When gaseous CH3CO⁻ (singlet, anion of: acetyl radical) is calculated with ωB97X-D3(BJ), the sum of Hirshfeld atomic charges in the CH3 group is -0.27 e, the Hirshfeld atomic charge of the C with no bonds to H is -0.33 e and the Hirshfeld charge of the oxygen atom is -0.40 e. When gaseous CF3COMe (name: 1,1,1-trifluoroacetone) is calculated with ωB97X-D3(BJ), the sum of Hirshfeld atomic charges in the CH3 group is 0.10 e, the Hirshfeld charge of the least positive C atom among those carrying no H is 0.12 e, the highest Hirshfeld net atomic charge on one carbon with no bonded hydrogen neighbours is 0.21 e, the Hirshfeld charge of the oxygen atom is -0.21 e, the lowest F Hirshfeld atomic charge is -0.08 e and the maximum Hirshfeld atomic charge q_max(F) is -0.06 e. We ran ωB97X-D3(BJ) on gaseous 4-MeOC6H4NH2⁺ (doublet, cation of: 4-methoxyaniline) and found that its sum of Hirshfeld atomic charges in the CH3 group is 0.24 e, its Hirshfeld spin on the NH2 unit is 0.25, its lowest Hirshfeld spin population on one C atom that bears no H is 0.14, its highest Hirshfeld spin population on one C atom that bears no H is 0.19, its lowest spin population on any one CH group from Hirshfeld analysis is 0.03 and its maximum Hirshfeld α − β electron population of any one CH group is 0.12. We ran ωB97X-D3(BJ) on gaseous CF3COMe⁺ (doublet, cation of: 1,1,1-trifluoroacetone) and found that its sum of Hirshfeld atomic charges in the CH3 group is 0.32 e, its Hirshfeld charge of the least positive C atom among those carrying no H is 0.24 e, its highest Hirshfeld net atomic charge on one carbon with no bonded hydrogen neighbours is 0.32 e, its Hirshfeld charge of the oxygen atom is 0.03 e, its Hirshfeld atomic charge of each F is 0.03 e and its Hirshfeld spin on the CH3 unit is 0.09.